DFT results

Task: estimate the rev-vdW-DF2 result for Zn4SbP3I4 (space group Cm, No. 8).
Answer: average bond length from Sb to its 4 closest atoms 2.624 Å and average bond length from P to its 4 closest atoms 2.394 Å

Q: What does DFT-r2SCAN give for Be2SnSiSb3As (space group P1, No. 1)?
A: The average bond length from Sb to its 4 closest atoms is 2.583 Å.

Q: What does DFT-r2SCAN give for InAl5Sb5As (space group Pm)?
A: The average bond length from Sb to its 4 closest atoms is 2.689 Å and the average bond length from As to its 4 closest atoms is 2.577 Å.

Q: What does DFT-r2SCAN give for Ga4AlBN4Sb2 (space group Cm, No. 8)?
A: The average bond length from Sb to its 4 closest atoms is 2.490 Å.